We ran r2SCAN on BaBi2PdO5 in No. 127 and found that its hole mass (harmonic mean over directions) is 0.984 m_e and its median energy of the optical transitions is 4.913 eV.
We ran rev-vdW-DF2 on Cd3Bi2S2Cl8 in No. 12 and found that its hole mass (harmonic mean over directions) is 1.708 m_e.
We ran r2SCAN on Y2S2Se in Immm and found that its hole mass (harmonic mean over directions) is 0.705 m_e, its shear modulus (Hill average) is 28.05 GPa, its Young's modulus (Hill average) is 71.95 GPa, its highest zone-centre vibration of the computed cell is 308.7 cm⁻¹, its Poisson's ratio (Hill average) is 0.283 and its longitudinal speed of sound in a polycrystal is 4.899 km/s.
When C8H4Cl2N2 in C2/c is calculated with LDA (remark: doubtful), the hole mass (harmonic mean over directions) is 1.934 m_e.
When MgSnSeTe in No. 186 (fixed CdSnSeTe cell) is calculated with r²SCAN+rVV10, the hole mass (harmonic mean over directions) is 0.459 m_e.
We ran r²SCAN+D3(BJ) on C4H9NO3 in P212121 (remark: doubtful) and found that its hole mass (harmonic mean over directions) is 2.332 m_e.
We ran GLLB-SC on ClF5 in No. 36 and found that its hole mass (harmonic mean over directions) is 2.635 m_e.
When C22H2F10O2S3 in P-1 is calculated with HISS (remark: doubtful), the hole mass (harmonic mean over directions) is 5.253 m_e.
We ran r²SCAN+D3(BJ) on C6F4Br2 in No. 14 and found that its hole mass (harmonic mean over directions) is 2.331 m_e.
We ran r2SCAN on SnPb4S3Se2 in No. 139 and found that its hole mass (harmonic mean over directions) is 0.128 m_e.
When C26H34N4 in P-1 is calculated with r²SCAN+rVV10, the hole mass (harmonic mean over directions) is 2.089 m_e.
We ran TASK on IrAuS4 in No. 10 (biaxially strained by +1.5% in the (001) plane) (remark: doubtful) and found that its hole mass (harmonic mean over directions) is 0.746 m_e.